Computed values

c-Zr3N4 in I-43d was studied in LDA (remark: doubtful: it includes the strain energy of another functional's geometry), where its E_f equals -1.94 eV/atom.